B1 MgO, $\mathrm{V_{Mg}}$, q = +1, S = 3/2, approximately C_2v symmetry by HSE06 (remark: HSE06, which gave the structure, may spread the hole too far) → total magnesium spin population -0.06 electrons, total oxygen spin population 3.06 electrons